PtSi64 (platinum silicide) [R-3m], Zn(i) defect by DFT (r2SCAN) (remark: with the framework broken) => binding energy of one added Zn atom -2.10 eV
niobium sesquioxide [C2/c], Zn(i) defect by DFT (r2SCAN) => binding energy of one added Zn atom -3.83 eV, voltage for one added Zn atom -1.92 V, volume that one added Zn atom takes up 12.9 Å³, change of the cell's net moment with one Zn atom added 0.00 μB